Computed values

With HSE06, we obtain for Al substituting for As (site 1 of 2) in La5As4S (space group Fmmm) (1 in 12) a density of states within about 0.4 eV of the Fermi level of 0.223 states/eV per atom.